Calculated properties

formula; space group; system; method; remark; positron lifetime with Ir1 missing [ps]
Ir2Mo; Pnma, no. 62; vacancy: Ir1; r2SCAN, with the LDA for the positron, unrelaxed; may be much too long; 193